Calculated properties

With LAK on r2SCAN geometries, we obtain for an O atom (bonded to 1 Ga and 3 Zn; 3.04 Å from the defect) at interstitial H (charge +1; as a hydroxyl; nearest metals Zn at 2.3 Å, Ga at 2.6 Å, Ga at 2.7 Å, In at 2.9 Å and Zn at 2.9 Å) in amorphous In-Ga-Zn oxide (In:Ga:Zn = 1:1:4) (remark: such values missed their lab check; a learned potential made the glass) a C_Q(¹⁷O) of 3.83 MHz.
With DD-PBE0 on HSE06 geometries, we obtain for a complex of substitutional Sr on the Hf site and substitutional Sr on the Hf site (Sr$_{Hf}$–Sr$_{Hf}$) in HfO$_{2}$ (hafnium oxide) (space group Pca2$_{1}$) (charge -1, spin 1/2, about C1 symmetry, nucleus: Hf with 7 O at 2.02 to 2.29 Å, 3.99 Å from the atom with the most spin) (remark: the electron may be partly the host's own; the isotropic part lacks core polarization) an isotropic hyperfine coupling constant of ¹⁷⁷Hf of 27.2 MHz and a dipolar ¹⁷⁷Hf hyperfine coupling constant T (A∥ = a$_{iso}$ + 2T) of 6.09 MHz.
Calculations on substitutional Tc on the Al site (Tc$_{Al}$) in wurtzite aluminum nitride (charge -1, spin 5/2, about C3v symmetry, nucleus: N with 4 Al at 1.89 to 1.90 Å, 3.16 Å from the atom with the most spin) with PBEsol on HSE06 geometries yield an isotropic hyperfine parameter A$_{iso}$ of ¹⁴N of 2.72 MHz, a dipolar hyperfine coupling T of ¹⁴N (A∥ = A$_{iso}$ + 2T) of 0.37 MHz, a ¹⁴N nuclear quadrupole coupling constant of -0.04 MHz and a local spin population from Voronoi analysis of 0.037 electrons.
Calculations on a complex of H in an interstitial position and substitutional Na on the Mg site (H$_{i}$–Na$_{Mg}$) in MgO (magnesium oxide) (space group Fm$\bar{3}$m) (charge -1, spin 1/2, about C3v symmetry, nucleus: O with 1 H at 2.00 Å and 6 Mg at 2.05 to 2.19 Å, 2.0 Å from the atom with the most spin) with PBEsol on HSE06 geometries (remark: this charge is never the stable one) yield a ¹⁷O isotropic hyperfine coupling constant of -72.1 MHz, an anisotropic ¹⁷O hyperfine coupling constant b (A∥ = a + 2b) of -16.0 MHz, a ¹⁷O quadrupole coupling constant of -0.10 MHz and a local spin population from Voronoi analysis of 0.099 electrons.
With RPBE, we obtain for fcc Ir Σ3(112)[1$\bar{1}$0] symmetrical tilt grain boundary with Mo solute (one impurity atom per 0.72 nm²) (remark: only its sign in r2SCAN was checked against measurements) a Rice-Wang change in cleavage work per impurity atom (negative when embrittling), impurity at its minimum-energy site on either cleaved surface of -0.24 eV.
Calculations on F on O's site next to Ga on Al's site in theta-Al2O3 (space group C2/m) (in its lowest form at each charge) with DFT-r2SCAN (remark: the pair may not be bound; not checked against measurements) yield a relaxation volume in charge state +1 with the Fermi level at the valence band maximum of 3.5 Å3, an Ω$_{rel}$ for q = +1 with E$_{F}$ at the conduction-band minimum of 10.7 Å3, a dE_f/dε_∥ ((001) biaxial strain, tension positive, charge state +1, E$_{F}$ = E$_{VBM}$) of -65 meV/% and a dE^f/dε under [100] uniaxial tension, charge state +1, E$_{F}$ = E$_{V}$ of -8 meV/%.
Calculations on one NO molecule in amorphous SiO$_{2}$ (low density) (at one cell's bottleneck, in a ring of 8 Si and 8 O atoms, centred 2.39 Å from the nearest atom of the undisturbed glass, closest contact N to O 2.58 Å, at the transition state) with r2SCAN+rVV10 (remark: the glass is a bond-switching model; the search can miss sites where the gas takes an electron or reacts) yield a Bader charge q$_{mol}$ of the molecule of -0.02 e, a fraction of the free-molecule spin retained on the molecule of 0.97, an internuclear distance of the molecule's bond of 1.167 Å, a maximum displacement magnitude among the glass matrix atoms of 0.33 Å and a strain energy of the glass network of 0.18 eV.
With a mean-field microkinetic model on r2SCAN+rVV10//rev-vdW-DF2 (worse than guessing on published processes), we obtain for the thermal ALD cycle MoO$_{2}$Cl$_{2}$ / purge / H$_{2}$ / purge for Mo on Mo(111) (doses: 10 Pa for 2 s then 100 Pa for 10 s, with 5 s purges) (remark: this model missed its lab check; a real surface may go on oxidising; self-limited growth) a net growth per cycle of molybdenum at a deposition temperature of 400 °C of 0.45 atoms/nm².
With harmonic transition-state theory on r2SCAN+rVV10//rev-vdW-DF2, we obtain for the reaction HCOOH* → HCO* + OH* on Ru(0001) precovered with 1.3 dmbd per nm² (1.59 nm² cell, dmbd: 2,3-dimethylbutadiene) (remark: the same calculation in rev-vdW-DF2 missed its lab check on clean surfaces' barriers) a log10 k$_{f}$(200 °C) in s⁻¹ of 11.2, a log10 k$_{f}$(300 °C) in s⁻¹ of 11.4 and a log10 k$_{f}$(400 °C) in s⁻¹ of 11.6.
With PBE0-D3(BJ)/SMD//B3LYP-D4, we obtain for the reaction of HF with AlCl2(H2O)–SbH2 (model compound for AlSb) that cleaves the Al–Sb linkage in aqueous solution (3 further explicit waters, etchant at 1 mol/L, a path on which the metal first binds the new group) (remark: this method missed its lab check; includes the metal's uptake of water; the metal may hold too few waters) a ΔG$_{RC}$ relative to isolated reactants (T = 25 °C) of -4.9 kJ mol⁻¹, a Gibbs energy of activation for TS1 measured from the separated reactants (Al-F formation and H transfer, 25 °C) of 22.3 kJ mol⁻¹, a Gibbs free energy of the intermediate (bond intact, new non-water ligand on the metal) relative to the separated reactants at 25 °C of -33.1 kJ mol⁻¹, a Gibbs free energy ΔG at 25 °C of the second transition state, involving cleavage of the Al–Sb bond and 2 hydrogen transfers, referenced to infinitely separated reactants of 20.6 kJ mol⁻¹ and a G(product complex) − G(separated reactants) at 25 °C of -87.9 kJ mol⁻¹.
With r2SCAN on HSE06 geometries, we obtain for a complex of substitutional Y on the Zr site and substitutional F on the O site (Y$_{Zr}$–F$_{O}$) in ordered Hf$_{0.5}$Zr$_{0.5}$O$_{2}$ (space group Pc) (polar orthorhombic phase, Hf and Zr in alternate (001) planes, charge +1, spin 1/2, on the O site with 1 Hf and 2 Zr at a mean 2.11 Å, about C1 symmetry, nucleus: Zr with 7 O at 1.99 to 2.27 Å, 3.11 Å from the atom with the most spin) (remark: a lower, rearranged state exists; the isotropic part is numerically unsure by about 3 MHz; the isotropic part lacks core polarization; in a test radical the isotropic part was over 25% off the all-electron value) a ⁹¹Zr isotropic hyperfine coupling constant of 2.16 MHz.
Calculations on an O vacancy (charge +2) in amorphous In-Ga-Zn-O (In:Ga:Zn = 2:1:2) with DFT-r2SCAN (remark: not checked against measurements; a learned potential made the glass; without the cell's charged background, about 0.2 eV higher per unit of positive charge; with the core hole its sign may differ; some sites include a lasting rearrangement of the glass) yield an initial-state O 1s binding energy shift (averaged over O atoms within 4 Å of the defect, relative to the same atoms in the defect-free structure, mean of 31 sites) of 0.18 eV, a lowest of 31 per-site averages of the initial-state O 1s XPS binding energy shift for oxygen within 4 Å of the defect, with respect to the same atoms in its absence of -0.28 eV and an initial-state O 1s core-level shift (CLS) in binding energy, averaged over O within a 4 Å radius of the defect versus the same atoms in the pristine host, highest among 31 defect sites of 0.48 eV.
Calculations on an S atom (bonded to H and C, and to 2 Rh of the surface) of intact adsorbed MeSH on clean Rh(111) (1.01 nm⁻² coverage) with r2SCAN ΔSCF on r2SCAN+rVV10 geometries (remark: its lab check passed, but had no case like this; at best metastable, as a reacted form is lower) yield a S 2p3/2 BE (vs. E$_{F}$, one-point calibration to experiment) of 164.17 eV.
Calculations on an In atom (with a share of the trapped electrons; neighbours O at 2.14, 2.20, 2.28, 2.34, 2.53 and 2.62 Å; nearest metal In at 2.69 Å; 2.66 Å from the defect) at interstitial H (charge -1; as a hydroxyl; nearest metals Ga at 2.4 Å, Ga at 2.6 Å, In at 2.7 Å, Ga at 2.9 Å and In at 2.9 Å) in amorphous In-Ga oxide (In:Ga = 1:2) with DFT-r2SCAN (remark: a learned potential made the glass; metals trap two of the electrons, and in HSE06 such forms are almost never as stable as charge +1; includes a lasting rearrangement of the glass) yield a s-electron gain inside the atomic sphere vs. the same atom with no defect of 0.09.
With DD-r2SCAN, we obtain for Cr on Ga's site in zinc-blende GaAs (space group F-43m) (in its lowest form at each charge) a relaxation volume in charge state +1 with the Fermi level at the valence band maximum of 1.3 Å3, an Ω$_{rel}$ for q = +1 with E$_{F}$ at the conduction-band minimum of 19.4 Å3, a dE_f/dε_∥ ((001) biaxial strain, tension positive, charge state +1, E$_{F}$ = E$_{VBM}$) of -7 meV/% and a dE^f/dε under [110] uniaxial tension, charge state +1, E$_{F}$ = E$_{V}$ of -3 meV/%.
Calculations on N on Si's site near the interface of SiO2 on Si(001) (model 2) (3.1 Å from interface 1 on the Si side) with TASK (remark: one site in one model; shallow levels aren't counted) yield a preferred charge state for a Fermi level at the Si valence-band edge of 0.00 e and a q at E$_{F}$ = E$_{CBM}$ of Si of -1 e.
With rev-vdW-DF2, we obtain for the transition state for inward diffusion of S at RuAl(110) with mixed Al/Ru termination (between the most favorable site in the first 2.15 Å below the surface and the most favorable one 2.15–4.3 Å down, 1.3 S atoms/nm²) (remark: the saddle leads to a state with a displaced host atom) a maximum atomic displacement d$_{max}$ in the host of 1.22 Å and a host deformation energy of 3.99 eV.
With r2SCAN+rVV10, we obtain for a supported Co_2 cluster on a single layer of MoTe$_{2}$ (most stable configuration found, no reaction with the surface) (remark: this method missed its lab check; an atom lies within the surface; includes the cost of raising sunken adatoms to the surface; a much lower form may have been missed; rests on an intact structure that is metastable against reacting with the surface; the flat form isn't level) an energy gain per atom on clustering of isolated adatoms (positive if clustering is favorable) of -0.39 eV and an adatom detachment energy (one atom, final state an isolated adatom) of -0.79 eV.
With rev-vdW-DF2 on r2SCAN+rVV10 geometries, we obtain for the reaction Sr-O + H2 → Sr-H + H-O of one molecule with one Sr-O bond in amorphous SrTiO3 (at one 2.36 Å bond picked as typical, with the attacked Sr bonded to 8 O, and the leaving O to 1 Ti and 3 Sr at angles of 102°, 110° and 118° to the bond) (remark: the same calculation in r2SCAN+rVV10 missed its lab check on reaction energies; a learned potential made the glass; other bonds change too; the search is unsure in glasses with a metal; reducing the cations instead may be far more favourable; the attacked bond doesn't fully break) a ΔE$_{r}$ with respect to the isolated gas molecule and the empty glass host (exothermic if < 0) of 1.58 eV.
Calculations on a neutral N atom on Ge's site in adatom-reconstructed clean Ge(111)-2×2 (lateral cell area of 1.66 nm²) with RPBE//r2SCAN+rVV10 (remark: r2SCAN+rVV10 missed its lab check; may include the trapping of the dopant's carrier) yield a ΔE$_{seg}$(6→1, 3-fold site), negative = favourable of -1.44 eV and a segregation energy from the 6th to the 3rd atomic layer, negative if favorable of -0.79 eV.
With HSE06//r2SCAN+rVV10, we obtain for HF-adsorbed rutile SnO$_{2}$(110) (surface density 3.1 HF nm⁻², no preadsorbed species) (A = 1.29 nm² per surface cell) (remark: sensitive to the slab's thickness) a HOMO level of the slab's upper half relative to vacuum of -9.02 eV and an E$_{LUMO}$ − E$_{vac}$ for the upper half of the slab of -5.65 eV.
With rev-vdW-DF2, we obtain for atomic N on the ferromagnetically ordered Co(0001) surface (adsorbate density 10.5 N nm⁻² (5/cell), lowest-energy position of the weakest-bound atom, remaining adsorbates on the surface) a N z-coordinate relative to the top atoms of the clean slab (positive towards vacuum) of 1.21 Å, a closest nitrogen–cobalt contact distance of 1.74 Å, a distance between N and its nearest N neighbour in the adsorbed layer of 2.63 Å, a partial charge on N from Bader analysis of -0.65 e and a slab magnetic moment change of -10.1 Bohr magnetons.
With DD-PBE0 on HSE06 geometries, we obtain for a complex of a substitutional Pt impurity and a substitutional Bi impurity (Pt$_{Si}$–Bi$_{Si}$) in diamond cubic silicon (charge 0, spin 1/2, about Cs symmetry, nucleus: Si with 3 Si at 2.34 Å and 1 Bi at 2.62 Å, 4.34 Å from the atom with the most spin, mean of 2 alike) (remark: the ground state is unsure; the isotropic part lacks core polarization) a Fermi-contact hyperfine coupling a for silicon-29 of -9.34 MHz and a b(²⁹Si) (A∥ = a + 2b) of -4.72 MHz.
Calculations on the aqueous-phase oxidation of Si(OH)$_{2}$F-CH$_{2}$SiH$_{3}$ at its Si-C bond by ethaneperoxoic acid (cluster model of either SiC or SiCO) (+3 explicit H₂O, c(etchant) = 1 mol/L, stepwise oxidation, alternative to the most favorable path found) with PBE0-D3(BJ)/SMD//B3LYP-D4 (remark: this method missed its lab check) yield a maximum Gibbs energy rise from the reactants or any minimum to a later transition state at 25 °C of 131.8 kJ mol⁻¹.